Calculated properties

- gaseous W(CO)(PH3), name: carbonyl(phosphine)tungsten: PBE0-D3(BJ)//ωB97X-D3(BJ) (remark: not checked against measurements) ionisation energy (vertical) 6.71 eV, adiabatic ionization potential 6.35 eV, vertical electron affinity EA_v 1.09 eV, adiabatic electron affinity 1.16 eV, negative-ion vertical detachment energy 1.22 eV
- gaseous Al(CF3)3, name: tris(trifluoromethyl)aluminium: r2SCAN-D4//ωB97X-D3(BJ) (remark: this method's mean absolute error is over its lab check's limit) ionisation energy (vertical) 11.03 eV
- gaseous Mo(OEt), name: ethoxomolybdenum: PBE0-D3(BJ)//ωB97X-D3(BJ) (remark: not checked against measurements) ionisation energy (vertical) 7.28 eV, adiabatic ionization potential 7.05 eV, vertical electron affinity EA_v 0.45 eV, adiabatic electron affinity 0.51 eV, negative-ion vertical detachment energy 0.52 eV
- gaseous CH2FCHF2, name: 1,1,2-trifluoroethane: ωB97M-V//ωB97X-D3(BJ) (remark: unsure, as CCSD(T) disagrees) ionisation energy (vertical) 12.56 eV
- gaseous Zn(tBu), name: (tert-butyl)zinc: PBE0-D3(BJ)//ωB97X-D3(BJ) (remark: not checked against measurements) ionisation energy (vertical) 6.71 eV, adiabatic ionization potential 6.57 eV, vertical electron affinity EA_v 0.71 eV, adiabatic electron affinity 0.81 eV, negative-ion vertical detachment energy 0.85 eV
- gaseous P(SH)2, name: bis(sulfanyl)phosphorus: ωB97M-V//ωB97X-D3(BJ) (remark: not checked against measurements) ionisation energy (vertical) 7.47 eV, adiabatic ionization potential 7.29 eV, vertical electron affinity EA_v 0.87 eV, adiabatic electron affinity 1.71 eV, negative-ion vertical detachment energy 2.09 eV
- gaseous ReO2, name: rhenium dioxide: CCSD(T)//ωB97X-D3(BJ) ionisation energy (vertical) 9.66 eV
- gaseous SiMeF3, name: trifluoro(methyl)silane: ωB97M-V//ωB97X-D3(BJ) (remark: not checked against measurements) ionisation energy (vertical) 13.10 eV, adiabatic ionization potential 11.70 eV